formula, space group, expt., functional, total (electronic + ionic) dielectric constant
tetragonal CuSi₂BP₄, I4̄2m, -, HSE06+D3, 11.6
MoO3, P63, MoO3 (Pnma): static permittivity = 17 (at 1 kHz), HSE06, 13.2
orthorhombic Ra₃SiO, Pnma, -, r²SCAN, 34.5
monoclinic Mg₂AlTaN₄, Pc, -, r²SCAN, 9.1
inverse trirutile Cr₂MoO₆, -, -, "r2SCAN+U, with HSE06's ε∞", 21.5
Sb2OSeS, P-1, -, HSE06+D3, 37.1
rhombohedral HfV₂O₇, R3̄, -, r2SCAN+U+rVV10, 14.3
trigonal Ba₃Sc₂IrO₉, P3̄m1, -, HSE06, 30.3
monoclinic Zn₃Si₂P₄Te, C2, -, r2SCANh, 11.0
TeO2, P3121, "TeO2 (P41212): static permittivity = 23.4 (single crystal, 298 K)", HSE06, 14.9
trigonal Ba₂TiTa₂WO₁₂, P3, -, r2SCANh, 16.2
triclinic Bi₄As₄O₁₁S, P1, -, r2SCAN+D4, 18.5